Calculated properties

BLYP gives Ir3Co3Cr2 in Fmmm, #69 (remark: doubtful: it includes the strain energy of another functional's geometry) an energy of mixing from CrIr3 and CrCo3 in the Pm-3m structure of -49.57 meV/atom.